First-principles data

Formula	Space group	Functional	Calculated band gap [eV]
Ag4Au	I4/mmm, No. 139	HSE06 hybrid DFT	0.0